{"compound": "BaSrCu2Cr2As4", "space_group": "C222", "method": "DFT (PBEsol)", "energy of mixing ΔE_mix (reference states: BaCuCrAs₂ and SrCuCrAs₂, both in space group I4̄m2) [meV atom⁻¹]": 4.811, "polycrystalline Poisson's ratio ν (Hill average)": 0.302, "longitudinal sound speed in the polycrystalline material [km s⁻¹]": 4.058, "polycrystalline transverse sound velocity [km s⁻¹]": 2.160, "Debye temperature from elastic constants [K]": 263.8}